| crystal | functional | remark | result |
|---|---|---|---|
| Mo(N(CH3)2)4(NH2) adsorbed on Mo/N-terminated β-Mo2N(001) | rev-vdW-DF2 | - | shortest bond between an Mo atom of the adsorbate and an Mo atom of the surface 2.81 Å; shortest interfacial N–Mo bond, adsorbate N to surface Mo 2.13 Å; longest Mo–N bond in the adsorbed species 2.54 Å; longest C–N bond in the adsorbed species 1.48 Å |
| MoF₄ on Mo(321) | rev-vdW-DF2 | some starts fell apart, so it may be short-lived | shortest bond between an Mo atom of the adsorbate and an Mo atom of the surface 2.56 Å; shortest interfacial F–Mo bond, adsorbate F to surface Mo 2.09 Å; longest Mo–F bond in the adsorbed species 2.09 Å |